Computed values

crystal & symmetry & method & volume [Å3/atom] \\
\hline
C3 Si1 Ta6 & P2$_{1}$/m & r2SCAN & 13.6 \\